LiTlPm2S4 (space group Cmcm) by r²SCAN+rVV10 -> density-of-states mass of conduction electrons 0.99 m₀, conduction-band effective DOS at 300 K 2.5e+19 cm⁻³, energy separation to the next conduction band 0.00 eV, effective hole mass 0.97 m₀, effective hole mass for density of states calculations 1.1 m₀, valence band effective density of states N_v at 300 K 3.1e+19 cm⁻³